According to HISS, the S-Sn pair (S_O–Sn_Si) in α-quartz SiO2 in P3221, #154 (net spin 1 μB at charge +3 and 0 μB at charge +2, in a metastable form at charge +2) (remark: it has rearranged away from the named sites; one charge is never the lowest (negative U); an unsure charge correction; such barriers missed their lab check, and real ones can be far lower) has a classical capture barrier from the configuration-coordinate curves (hole capture at charge +2) of 0.06 eV and a Marcus capture barrier (hole capture at charge +2) of 0.06 eV.
At the r²SCAN+rVV10 level, a gain peak (mostly the antisymmetric N-C stretch of CH3 bonded to N) in the infrared difference spectrum (after less before, reacting groups only, field normal to the surface, 20 cm-1 line width) of the step Ti(NMe2)4 → Ti(NMe2)3* + NMe2* on bare Ir(111) (1.0 nm² cell) (remark: not checked against measurements; the product may have lower forms) shows an infrared intensity gained (per cell, as that of one line of the same height) of 1.9 km/mol.